anti-Th3P4-type Yb4As3, Sr substituting for Yb, 1/16 substitution
functional: DFT-r2SCAN
substitutional energy: 0.5 eV

TaPd7 (C2/m), Ag substituting for Pd (next to 8 Pd and 4 Ta), 1 in 28
functional: DFT-PBEsol
remark: doubtful
substitutional energy: 1.1 eV

epsilon-In2S3, Bi substituting for S, 1/18 substitution
functional: MACE-MPA-0 (machine-learned potential)
substitutional energy: 1.8 eV

ordered Mg0.4Cd0.6Se (I-4m2), As substituting for Se (site 1 of 3), 1/25 substitution
functional: DFT-HSE06
remark: doubtful: it includes the strain energy of another functional's geometry
substitutional energy: 2.8 eV